Computed values

| crystal | space group | case | theory | remark | result | experiment |
|---|---|---|---|---|---|---|
| MgThO3 | Pnma | - | DFT-r2SCAN | - | electronic dielectric constant 4.26; min ω_opt(Γ) 63 cm^-1; max. Gamma-point phonon frequency (incl. LO/TO splitting) 658 cm^-1; mean infrared-active phonon frequency 172 cm^-1 | - |
| CsB3O5 | P41 | - | DFT-r2SCAN | - | r2SCAN-calculated ε_inf 2.26 | - |
| Li2AgCl3 | P-3m1 | - | r²SCAN, Reuss's bound at 300 K | - | r2SCAN-calculated K_Reuss at 300 K 31.5 GPa | - |
| α-beryllium dibromide | - | - | r²SCAN+rVV10 | - | calculated direct gap Eg^dir 6.00 eV | - |
| Hf2N2Se | P63/mmc | temperature: 300 | Boltzmann equation in PET-MAD, on a structure that the potential relaxed and DFT didn't | - | mean lattice thermal conductivity κL at 300 K (BTE, machine learning potential) 11.83 W/m-K; lattice contribution to the thermal conductivity at 300 K, maximum over all directions (Boltzmann transport, machine-learnt potential) 14.71 W/m-K; κL along the lowest-κ direction at 300 K (MLIP, BTE) 6.06 W/m-K; max-to-min anisotropy ratio of the phonon thermal conductivity at 300 K from BTE calculations with a machine-learned force field 2.43; isotropic average of κl at 300 K in the absence of isotopic disorder (MLFF-based Boltzmann transport calculation) 12.52 W/m-K; mode-averaged relative phonon linewidth ⟨Γ/ω⟩ (MLFF + BTE, 300 K) 0.8 % | - |
| laitakarite (Bi4Se3) | - | - | optB86b-vdW | - | magnetic moment 0.00 μB per atom | - |
| UBe16C9 | R-3m | - | DFT-r2SCAN | the magnetic order is undecided | magnetic moment 0.00 μB per atom | - |
| delafossite SmCuO2 | - | - | DFT-r2SCAN | - | D_calc 6.18 g/cm3; energy relative to competing phases 34 meV atom⁻¹ | - |
| PtCuAl4 | P4/mmm | - | DFT-r2SCAN | - | mean atomic volume 16.5 Å³/atom | - |
| MoRe3Al2B4 | Amm2 | - | DFT-HSE06 | - | E_f -0.42 eV per atom | - |
| anhydrite (CaSO4) | Cmcm | - | DFT-r2SCAN | - | D_calc 2.97 g/cm3; energy relative to competing phases -255 meV atom⁻¹; cohesive energy per atom 5.13 eV per atom | density = 3 g/cm³ (anhydrite, from specific gravity), cohesive energy = 2887.8 kJ/mol (298 K, enthalpy of atomisation at 298.15 K) |
| Zn3Te2I2 | Pmn21 | - | r²SCAN+D4 | - | mean atomic volume 32.1 Å³/atom | - |